[DFT-HSE06] 4H-SiC, F_i-S_C associate, 4H polytype, charge 0, spin 1/2, on the hexagonal site of C, about Cs symmetry, nucleus: Si with 4 C at 1.88 to 1.89 Å, 2.73 Å from the atom with the most spin (remark: probably depends on the cell's size): spin density integrated over the atom's Voronoi cell = 0.051 electrons, p-orbital spin population in the atom's PAW sphere = 0.005 electrons, d-orbital spin population in the atom's PAW sphere = 0.010 electrons
[HSE06 on r²SCAN geometries] amorphous In-Ga-Zn oxide (In:Ga:Zn = 3:1:2), In atom (bonded to 6 O; 3.44 Å from the defect) at interstitial H (charge +1; as a hydroxyl; nearest metals Ga at 2.3 Å, In at 2.7 Å, In at 2.7 Å, In at 2.9 Å and In at 2.9 Å) (remark: such values missed their lab check, which had only other elements; a learned potential made the glass; includes a lasting rearrangement of the glass): indium-115 quadrupolar coupling C_Q = -195 MHz
[LAK on r²SCAN geometries] non-crystalline In-Ga oxide of metal composition In:Ga = 1:5, O atom (bonded to 1 In and 2 Ga at 1.84 to 2.19 Å), defect-free, melt-quenched sample 5 (remark: such values missed their lab check; a learned potential made the glass; the sign means little, as η is near 1): ¹⁷O quadrupolar coupling constant C_Q = -5.40 MHz
[r²SCAN+rVV10] a-InGaZnO4, reaction Zn-O + H2S → Zn-SH + H-O of one molecule with one Zn-O bond, at one 1.97 Å bond picked for a low transition state and for a low product, with the attacked Zn bonded to 4 O, and the leaving O to 2 Zn and 2 In at angles of 84°, 113° and 166° to the bond (remark: this method missed its lab check on reaction energies; a learned potential made the glass; other bonds change too; the search is unsure in glasses with a metal; the attacked bond doesn't fully break): product-state energy with the free molecule plus empty glass as the zero of energy (negative = more stable) = -0.32 eV
[collision-limit rate theory on PW6B95-D3(BJ)//ωB97X-D3(BJ)] ligand redistribution Ta(CH3O)5(g) + Zn(C2H5)2(g) → Ta(C2H5)(CH3O)4(g) + Zn(C2H5)(CH3O)(g) (remark: not checked against measurements; no saddle was found, and the real rate may be far lower): common logarithm of an upper bound on the second-order rate coefficient in cm³ molecule⁻¹ s⁻¹ at 100 °C in the infinite-pressure limit = -19.3, common logarithm of an upper bound on the second-order rate coefficient in cm³ molecule⁻¹ s⁻¹ at 200 °C in the infinite-pressure limit = -17.1, common logarithm of an upper bound on the second-order rate coefficient in cm³ molecule⁻¹ s⁻¹ at 300 °C in the infinite-pressure limit = -15.6, common logarithm of an upper bound on the second-order rate coefficient in cm³ molecule⁻¹ s⁻¹ at 400 °C in the infinite-pressure limit = -14.5
[one-shot HSE06 on r²SCAN+rVV10 orbitals and geometries] substrate-free ZrO2 film with a thickness of 6 cation layers, cut parallel to the (001) plane of the polar Pca21 crystal, polarization along the c axis, 1×2 cell, 2 added OH⁻ ions on the positive face and 2 added H⁺ ions on the negative face, 1 Nb_Zr with 1 N_O in the 53 Å² cell, dopants in the outer cation layer of the negative polar surface (remark: not checked against measurements): solution energy of niobium for host + monoclinic NbON → Nb-doped host + monoclinic ZrO2 = -0.687 eV per Nb
[DFT-r2SCAN] non-crystalline In-Ga oxide of metal composition In:Ga = 3:1, O atom (bonded to 3 Ga; 3.08 Å from the defect) at an O vacancy holding one H (charge +1; as H on metal; the missing O was bonded to 3 In and 1 Ga; nearest metals In at 2.1 Å, In at 2.1 Å, Ga at 2.4 Å, In at 2.6 Å and In at 3.6 Å) (remark: such values missed their lab check; a learned potential made the glass): ¹⁷O quadrupolar coupling constant C_Q = 5.20 MHz, asymmetry parameter of the nuclear quadrupole interaction = 0.17
[r²SCAN with semicore states] non-crystalline In–Ga–Zn oxide with [In]:[Ga]:[Zn] = 10:1:1, O atom (bonded to 3 In and 1 Zn at 2.03 to 2.28 Å), defect-free, melt-quenched sample 6 (remark: such values missed their lab check; a learned potential made the glass): ¹⁷O quadrupolar coupling constant C_Q = -2.76 MHz
[transition-state theory with Eckart tunneling on CCSD(T)//ωB97X-D3(BJ)] abstraction reaction Ga(CH3)3 + NH2 → Ga(CH2)(CH3)2 + NH3 in the gas phase (remark: this method's rates of abstraction were about tenfold off measurements; its basis overbinds saddles with such heavy atoms, so the barrier is probably too low): log₁₀ of the second-order rate constant (cm³ molecule⁻¹ s⁻¹) in the infinite-pressure limit at 100 °C = -15.6, log₁₀ of the second-order rate constant (cm³ molecule⁻¹ s⁻¹) in the infinite-pressure limit at 200 °C = -15.1, log₁₀ of the second-order rate constant (cm³ molecule⁻¹ s⁻¹) in the infinite-pressure limit at 300 °C = -14.7, log₁₀ of the second-order rate constant (cm³ molecule⁻¹ s⁻¹) in the infinite-pressure limit at 400 °C = -14.4
[r²SCAN+rVV10] a single Au adatom on Mo(100) (remark: this method missed its lab check on barriers; probably depends on the cell's size; the slab's magnetism may be an artefact): E_exch, barrier for swapping with a top-layer atom = 1.216 eV
[ωB97M-V//ωB97X-D3(BJ)] gas-phase abstraction Al(CH3CH(CH3)O)(CH3)2 + Cl → Al(CH3CH(CH3)O)(CH2)(CH3) + HCl: ΔrH(298 K) = -16.8 kJ mol⁻¹, ΔG of reaction at 100 °C and 1 bar = -24.0 kJ mol⁻¹, ΔG of reaction at 200 °C and 1 bar = -26.4 kJ mol⁻¹, ΔG of reaction at 300 °C and 1 bar = -29.0 kJ mol⁻¹, ΔG of reaction at 400 °C and 1 bar = -31.5 kJ mol⁻¹
[DFT-r2SCAN] fluorite CaF2, Zn_i migration, path: the lowest for long-range travel, charge +2 (remark: a rival form or path lies close; not checked against measurements): lowest principal value of the migration dipole tensor, P_saddle − ⟨P_ground⟩ with the ground state averaged over its orientations (positive when it dilates the lattice) = 3.1 eV, middle eigenvalue of ΔP = P_saddle − ⟨P_ground state⟩, with ⟨ ⟩ the average over orientations (positive for lattice expansion) = 8.1 eV, largest principal value of the saddle-point elastic dipole tensor relative to the orientationally averaged ground-state dipole tensor (positive for lattice expansion) = 8.7 eV